Computed values

tetragonal AsGaO₈Zr₂ (I4̄, no. 82); DFT-r2SCAN; formation energy per atom -2.70 eV per atom
orthorhombic ordered In₀.₅Al₀.₅P (Pmn2₁, no. 31); DFT-HSE06; formation energy per atom -0.53 eV per atom
tetragonal AlNiO₄Sc (P4₁22, no. 91); r²SCAN+U; formation energy per atom -2.93 eV per atom
orthorhombic As₂Te₃ (Pnma, no. 62); r²SCAN+rVV10; formation energy per atom 0.01 eV per atom; vs observed: As2Te3 (C2/m): formation enthalpy = -38 kJ/mol
orthorhombic CuSb₂ (Pnnm, no. 58); DFT-r2SCAN; formation energy per atom 0.09 eV per atom
CuGa15As15At (Cm); r²SCANh; formation energy per atom -0.41 eV per atom
Sr3Ge2Sb4 (Cc); r²SCANh; formation energy per atom -0.78 eV per atom
AgCuTa2O6 (C2/m); DFT-HSE06; formation energy per atom -2.16 eV per atom
orthorhombic BaFeO₉Si₃ (Ama2, no. 40); r²SCAN+U; formation energy per atom -2.77 eV per atom
tetragonal ordered Mg₀.₈Zn₀.₂S (I4/m, no. 87); DFT-r2SCAN; formation energy per atom -1.47 eV per atom
rhombohedral C₂TiV (R3̄m, no. 166); DFT-r2SCAN; formation energy per atom -0.77 eV per atom
cubic Mg₂RhSb (F4̄3m, no. 216); DFT-r2SCAN; formation energy per atom -0.28 eV per atom